(111) surface of silicon with one Cl atop every top-layer Si atom, etch step Cl(g) → Cl (on the site's own Si), with the surface's Si-Si and Si-Si (the named bond) parted (the first reaction of Cl• near the Si-Si back bond of (*Si)2SiCl2; once the site has reacted with 1 Cl2), surface unit cell of 1.15 nm²
functional: transition-state theory on r²SCAN+rVV10
remark: this method missed its lab check on barriers; an adsorbed atom starts beneath the surface; another bond may react more easily; includes the strain of a crowded layer; semilocal DFT tends to lower or remove radicals' barriers
log10 of the rate constant of crossing the barrier in s⁻¹ (from the adsorbed state, 25 °C): 7.4
log10 of the rate constant of crossing the barrier in s⁻¹ (from the adsorbed state, 250 °C): 9.4
log10 of the rate constant of crossing the barrier in s⁻¹ (from the adsorbed state, 600 °C): 10.5

(101)-oriented α-cristobalite SiO₂ with 4.9 single surface silanol groups per square nanometer, etch step (*O)3SiF + HF(g) + iPrOH(g) → (*O)2SiF2 + *OH + CH3(CH(CH3)(OH))(g) (HF breaking the Si-O back bond, with iPrOH as the proton's relay), 1.63 nm² supercell
functional: transition-state theory on HSE06-D3(BJ)//r²SCAN+rVV10 with a CCSD(T) cluster correction
remark: r2SCAN+rVV10 missed its lab check on barriers; a higher saddle may lie on the way; a lower path may exist; the products lie above the transition state
log10 of the rate constant of crossing the barrier in s⁻¹ (from the adsorbed state, 25 °C): -15.5
log10 of the rate constant of crossing the barrier in s⁻¹ (from the adsorbed state, 250 °C): -3.8
log10 of the rate constant of crossing the barrier in s⁻¹ (from the adsorbed state, 600 °C): 2.5

clean Si(001)-(2×1) apart from the reaction site, reaction CH3* + H* → CH4(g) (recombinative desorption) at the two atoms of one dimer (Si-CH3 and Ge-H), surface cell area 2.36 nm²
functional: transition-state theory on HSE06-D3(BJ)//r²SCAN+rVV10
remark: r2SCAN+rVV10 missed its lab check on barriers; a higher saddle may lie on the way; other bonds change too; the surface rearranged as it relaxed
log10 of the rate constant of crossing the barrier in s⁻¹ (400 °C): -3.5
log10 of the rate constant of crossing the barrier in s⁻¹ (600 °C): 0.4
log10 of the rate constant of crossing the barrier in s⁻¹ (800 °C): 2.9
log10 of the rate constant of crossing the barrier in s⁻¹ (1000 °C): 4.6